When rhombohedral AgAuPt<sub>2</sub> (space group R-3m) is calculated with r²SCAN, the Ag–Ag nearest-neighbor distance is 2.80 Å, the Au–Au nearest-neighbor distance is 2.80 Å and the Pt–Pt nearest-neighbor distance is 2.80 Å.
We ran r²SCAN on tetragonal AlCaGa<sub>2</sub>Zn (space group I-4m2) and found that its 3d-projected electron count per Zn site in the occupied bands is 9.9, its occupied Zn 3d band center relative to the Fermi level is -7.78 eV, its 4s-projected electron count per Ga site in the occupied bands is 1.2, its occupied Ga 4s band center relative to the Fermi level is -7.12 eV, its 4p-projected electron count per Ga site in the occupied bands is 2.9 and its occupied Ga 4p band center relative to the Fermi level is -3.00 eV.
When rhombohedral Al<sub>7</sub>Ca<sub>6</sub> (space group R-3m) is calculated with r²SCAN, the 3p-projected electron count per Al site in the occupied bands is 2.6 and the occupied Al 3p band center relative to the Fermi level is -2.43 eV.
When triclinic CoK<sub>4</sub>Mo<sub>4</sub>O<sub>15</sub> (space group P-1) is calculated with r2SCAN+U, the E_above_hull is 0.0 meV/atom and the density ρ is 3.72 g/cc.